Computed values

compound; system; method; remark; result
Nb(N(CH3)2)5 + HI → Nb(N(CH3)2)4I + HN(CH3)2 (gas phase); -; r²SCAN-D4//ωB97X-D3(BJ); the same calculation in ωB97M-V missed its lab check on transition metals' reaction enthalpies; enthalpy of reaction at 298 K -99.7 kJ mol⁻¹
gas-phase reaction MoO2Br2 + Si(NH2)4 → MoO2(NH2)Br + SiBr(NH2)3; "second reactant: a molecular model of an amino group; surface modeled: silicon nitride"; ωB97M-V//ωB97X-D3(BJ); "not checked against measurements; the pair has a much lower bound form, so the molecule may stay on the site instead"; "enthalpy of reaction at 298 K 3.4 kJ mol⁻¹; reaction Gibbs energy Δ_rG at 100 °C and 1 bar -6.5 kJ mol⁻¹; reaction Gibbs energy Δ_rG at 200 °C and 1 bar -9.4 kJ mol⁻¹; reaction Gibbs energy Δ_rG at 300 °C and 1 bar -12.3 kJ mol⁻¹; reaction Gibbs energy Δ_rG at 400 °C and 1 bar -15.3 kJ mol⁻¹"
homogeneous gas-phase silylation step SiH2I2 + Si2Cl6 → SiHI2SiCl3 + SiHCl3; -; PBE0-D3(BJ)//ωB97X-D3(BJ); not checked against measurements; enthalpy of reaction at 298 K -10.5 kJ mol⁻¹
the gas-phase addition MoO2Cl2 + HBr → MoO(OH)BrCl2; -; PW6B95-D3(BJ)//ωB97X-D3(BJ); not checked against measurements; enthalpy of reaction at 298 K -1.6 kJ mol⁻¹
homogeneous gas-phase silylation step CoCl2 + SiHCl3 → Co(SiCl3)Cl + HCl; -; CCSD(T)//ωB97X-D3(BJ); "not checked against measurements; a ground state's spin is unsure"; enthalpy of reaction at 298 K 136.7 kJ mol⁻¹
bimolecular gas-phase exchange GeH3Cl + AlH3 → GeH4 + AlH2Cl; -; r²SCAN-D4//ωB97X-D3(BJ); not checked against measurements; enthalpy of reaction at 298 K -102.0 kJ mol⁻¹
gas-phase conversion of Si(OCH3)(OH)3 to Si(OH)4 via protonolysis by H2O with release of CH3OH; -; PBE0-D3(BJ)//ωB97X-D3(BJ); -; enthalpy of reaction at 298 K 2.1 kJ mol⁻¹
vapor-phase conversion of Si(CH3)3(N(CH3)2) to SiH(CH3)2(N(CH3)2) through ligand exchange with GeH4 (coproduct GeH3CH3); -; PBE0-D3(BJ)//ωB97X-D3(BJ); not checked against measurements; enthalpy of reaction at 298 K 19.4 kJ mol⁻¹
the gas-phase ligand exchange SiH2I2 + Al(N(CH3)2)3 → SiHI2N(CH3)2 + AlH(N(CH3)2)2; -; PW6B95-D3(BJ)//ωB97X-D3(BJ); not checked against measurements; enthalpy of reaction at 298 K 4.7 kJ mol⁻¹
the gas-phase oxidative addition TaHCp2 + CH4 → TaH2(CH3)Cp2; -; ωB97M-V//ωB97X-D3(BJ); "this method missed its lab check on transition metals' reaction enthalpies; strong spin-orbit coupling is left out"; "enthalpy of reaction at 298 K -35.9 kJ mol⁻¹; reaction Gibbs energy Δ_rG at 100 °C and 1 bar 26.2 kJ mol⁻¹; reaction Gibbs energy Δ_rG at 200 °C and 1 bar 42.6 kJ mol⁻¹; reaction Gibbs energy Δ_rG at 300 °C and 1 bar 58.8 kJ mol⁻¹; reaction Gibbs energy Δ_rG at 400 °C and 1 bar 74.8 kJ mol⁻¹"
protonolysis channel of the gas-phase AlH(CH3)2 + (CH3)3CNH2 reaction leading to Al((CH3)3CNH)(CH3)2 + H2; -; r²SCAN-D4//ωB97X-D3(BJ); -; enthalpy of reaction at 298 K -90.6 kJ mol⁻¹
the gas-phase ligand exchange SiHF3 + BH3 → SiH2F2 + BH2F; -; CCSD(T)//ωB97X-D3(BJ); not checked against measurements; enthalpy of reaction at 298 K 14.5 kJ mol⁻¹
the gas-phase ligand exchange Sn(CH3)4 + Si(CH3)3(N(CH3)2) → Sn(N(CH3)2)(CH3)3 + Si(CH3)4; -; CCSD(T)//ωB97X-D3(BJ); not checked against measurements; enthalpy of reaction at 298 K 35.2 kJ mol⁻¹
reaction Sn(N(CH3)2)4(g) + SiH4(g) → Sn(N(CH3)2)3(SiH3)(g) + HN(CH3)2(g); -; PW6B95-D3(BJ)//ωB97X-D3(BJ); not checked against measurements; enthalpy of reaction at 298 K -24.1 kJ mol⁻¹
homogeneous gas-phase silylation step CuI + SiH2Cl2 → Cu(SiHCl2) + HI; -; ωB97M-V//ωB97X-D3(BJ); not checked against measurements; "enthalpy of reaction at 298 K 101.4 kJ mol⁻¹; reaction Gibbs energy Δ_rG at 100 °C and 1 bar 100.0 kJ mol⁻¹; reaction Gibbs energy Δ_rG at 200 °C and 1 bar 99.7 kJ mol⁻¹; reaction Gibbs energy Δ_rG at 300 °C and 1 bar 99.4 kJ mol⁻¹; reaction Gibbs energy Δ_rG at 400 °C and 1 bar 99.0 kJ mol⁻¹"
formation of RhH(Me-amd)(OH)(CO)2 from Rh(Me-amd)(CO)2 and H2O by gas-phase oxidative addition; Me-amd: N,N'-dimethylacetamidinate; PBE0-D3(BJ)//ωB97X-D3(BJ); "the same calculation in ωB97M-V missed its lab check on transition metals' reaction enthalpies; a species has a lower, rearranged form"; enthalpy of reaction at 298 K 97.3 kJ mol⁻¹